DFT results

| Crystal | Case | Functional | Remark | Dissociation energy at 0 K [eV] |
|---|---|---|---|---|
| the gas-phase dissociation BBrI2⁻ → BBrI + I⁻ | - | ωB97M-V//ωB97X-D3(BJ) | not checked against measurements | 1.55 |
| gas-phase dissociation SeH(OiPr)⁺ → Se(OiPr)⁺ + H | - | ωB97M-V//ωB97X-D3(BJ) | not checked against measurements; the ion is at best metastable | 2.89 |
| gas-phase dissociation SiMe2(OEt)⁺ → SiMe2 + OEt⁺ (rearranged) | - | ωB97M-V//ωB97X-D3(BJ) | not checked against measurements | 4.10 |
| CO elimination from gaseous MnH(CO)2⁺ yielding MnH(CO)⁺ | - | ωB97M-V//ωB97X-D3(BJ) | not checked against measurements | 0.71 |
| gas-phase dissociation Zn(nPr)⁺ → Zn + nPr⁺ (rearranged) | - | ωB97M-V//ωB97X-D3(BJ) | not checked against measurements | 0.69 |
| the gas-phase dissociation CMe⁺ → C + CH3⁺ | - | ωB97M-V//ωB97X-D3(BJ) | not checked against measurements | 5.19 |
| the gas-phase dissociation MoCp2Cl⁺ → MoCpCl + Cp⁺ | - | ωB97M-V//ωB97X-D3(BJ) | not checked against measurements; a ground state's spin is unsure | 5.65 |
| Si(NCO)4⁻(g) → Si(NCO)3(g) + NCO⁻(g) | - | ωB97M-V//ωB97X-D3(BJ) | not checked against measurements | 2.39 |
| dissociation of rearranged RhHCl⁺ into RhCl⁺ and H in the gas phase | - | ωB97M-V//ωB97X-D3(BJ) | not checked against measurements | 3.62 |
| Br loss from AsBr2⁺ to give AsBr⁺ in the gas phase | - | ωB97M-V//ωB97X-D3(BJ) | not checked against measurements | 2.80 |
| gas-phase dissociation Ir(acac)(cod)⁺ → Ir(cod) + acac⁺ (rearranged) | acac: acetylacetonato, cod: 1,5-cyclooctadiene | ωB97M-V//ωB97X-D3(BJ) | not checked against measurements | 6.70 |
| gas-phase dissociation Mo(CO)4(PMe3)⁺ → Mo(CO)3(PMe3)⁺ + CO | - | ωB97M-V//ωB97X-D3(BJ) | not checked against measurements; far from the other functionals | 1.39 |
| gas-phase CF3 elimination from SnH2(CF3)⁻ yielding SnH2⁻ | - | ωB97M-V//ωB97X-D3(BJ) | not checked against measurements | 3.20 |
| unimolecular decomposition BOF2⁻ → F + BOF⁻ in vacuum | - | ωB97M-V//ωB97X-D3(BJ) | not checked against measurements | 6.91 |
| gas-phase dissociation Ge(OMe)⁺ → Ge⁺ + OCH3 | - | ωB97M-V//ωB97X-D3(BJ) | not checked against measurements | 4.86 |
| the gas-phase dissociation CoBr(CO)⁻ → CoBr⁻ + CO | - | ωB97M-V//ωB97X-D3(BJ) | not checked against measurements; unsure, as CCSD(T) disagrees; spin-contaminated; a ground state's spin is unsure | 1.82 |